With r2SCAN+rVV10//rev-vdW-DF2, we obtain for SiH2I2* dissociation into SiHI2* and H* on the Si-terminated (112) surface of tetragonal MoSi2 with 14.5 preadsorbed F atoms per nm² (1.24 nm² surface supercell) (remark: the same calculation in rev-vdW-DF2 missed its lab check on clean surfaces' barriers; the surface itself rearranges; an adsorbed state may be short-lived; the layer has a lower arrangement that the search missed; the layer rearranges into a higher form than its reference, and a lower one may exist; may include a further rebuilding of the surface) a barrier height from the adsorbed reactant to the transition state of 1.22 eV.
With r2SCAN+rVV10, we obtain for the etch step (*CH2)SiF3 + HCl(g) → *CH3 + SiClF3(g) (HCl breaking the last Si-C back bond) on OH-terminated SiO2(101) (α-cristobalite, single silanols, 4.9 OH nm⁻²) (1.63 nm² supercell) (remark: this method missed its lab check on barriers) an activation barrier relative to the adsorbed reactants of 2.03 eV, a barrier height relative to the separated reactants of 1.59 eV and a reverse barrier height measured from the adsorbed product state of 2.32 eV.
With r2SCAN molecular dynamics, we obtain for the recoil ejection of SiBr from the surface of β-Si3N4(0001) with 6.0 NH2 and 6.0 NH per nm², then modified (NH2 replaced by Br: 0.7 per nm²) (single-trajectory MD, 64.16 eV recoil of the whole SiBr group along the outward surface normal, 3 Si-N bonds to the surface, Si 2.30 Å below the highest atom, 1.50 nm² cell, 0 K, departing fragment including ligands taken along by the kicked atoms and excluding any that broke off) a force opposing the fragment's departure at 36.67 fs of 3.77 eV/Å, a force opposing the fragment's departure at 41.91 fs of 3.47 eV/Å, a force opposing the fragment's departure at 87.02 fs of 0.29 eV/Å and a force opposing the fragment's departure at 105.52 fs of 0.12 eV/Å.
Calculations on a pair made of a Ge substitutional on Zr and a Nb substitutional on Zr in monoclinic ZrO2 (charge -2, spin 1/2, about C1 symmetry, nucleus: Zr with 7 O at 2.05 to 2.28 Å, 3.42 Å from the atom with the most spin) with r2SCAN on HSE06 geometries (remark: hardly checked against measurements for such a metal; the isotropic part is numerically unsure by about 3 MHz; the isotropic part lacks core polarization; in a test radical the isotropic part was over 25% off the all-electron value) yield an isotropic hyperfine parameter a for zirconium-91 of -9.93 MHz.